Simulation summary

r²SCAN+rVV10 predicts that trigonal NbScTe3 (P3m1, trigonal) has a modulus of rigidity (G) of 25 GPa and an elastic modulus (E) of 62 GPa. DFT (r2SCAN) predicts that CaMg4PdAl (Cmcm) has a crystallographic density Dx of 2.99 g/cm3, a cohesive energy Ec of 2.64 eV atom⁻¹ and a DOS at the Fermi level of 0.339 per eV per atom. DFT (r2SCAN) gives the monoclinic Cu3Y3O8(20-1) surface (P21, monoclinic) an ionisation energy of 5.32 eV. r²SCAN+D4 gives rhombohedral GeAs2Te4 (R-3m, rhombohedral) a crystallographic density Dx of 6.29 g/cm3 and an energy above the lowest-energy combination of other phases of 32 meV per atom. In experiments on it, the density is 6.26 g/cm³ (trigonal, X-ray density). DFT (r2SCAN) predicts that monoclinic Ti2Sc2N3 (C2/m, monoclinic) has a modulus of rigidity (G) of 138 GPa and an elastic modulus (E) of 332 GPa. r²SCAN with the coupling to phonons predicts that monoclinic Ag4Cs7 (C2/m, monoclinic) (spin-orbit: if heavy) has a Sommerfeld coefficient γ (r2SCAN, SOC-corrected where applicable) of 21.49 mJ/(mol K²). r²SCAN+rVV10 gives monoclinic BaI2O6 (Cc, monoclinic) a net magnetic moment μ of 0.00 Bohr magnetons per atom. r²SCAN+rVV10 predicts that the rhombohedral Cd2LaCsTe2S2(01-12) surface (R-3m, rhombohedral) has an ionisation energy of 4.79 eV. hybrid DFT (HSE06) predicts that AgGe2P3 (Imm2) has a calculated VBM–CBM gap of 0.10 eV. hybrid DFT (HSE06) gives ZnP2O6 (Cc) a calculated VBM–CBM gap of 6.89 eV. Meep, on r²SCAN with the gap of G0W0 from r²SCAN gives LiBa4Ge2ON5 (P-1) (gap: G0W0, wavelength: 193, period: 100, width: 30, height: 150) an ER of the wire-grid polarizer (WGP) at 193 nm of 44.5 dB and a transmission of the wire grid at 193 nm of 27 %. DFT (r2SCAN) gives orthorhombic RhCo2S4 (Imma, orthorhombic) a crystallographic density Dx of 5.16 g/cm3, an energy above the lowest-energy combination of other phases of 7 meV per atom and a cohesive energy Ec of 4.39 eV atom⁻¹. DFT (r2SCAN) gives triclinic Mo3BeSe4 (P1, triclinic) a bulk modulus K of 62 GPa. r²SCAN+rVV10 gives trigonal WAl2SiON4 (P3m1, trigonal) an E_f of -1.59 eV atom⁻¹. DFT (r2SCAN) predicts that CoZnInGa (P42nm) has an E_f of -0.06 eV atom⁻¹. DFT (r2SCAN) predicts that CaPt3O6 (C2/m) has a net magnetic moment μ of 0.00 Bohr magnetons per atom.